DFT results

Compound; Space group; System; Functional; Result
Ti5Ir3; P4/mmm; (103) surface; r2SCAN meta-GGA; surface formation energy 2.25 J/m^2
V10BeSi2C3; Cmmm; treated as non-magnetic; r2SCAN meta-GGA; "mass per unit volume 5.81 g/cm^3; atomization energy per atom 5.72 eV per atom; total density of states (TDOS) at EF 0.379 per eV per atom"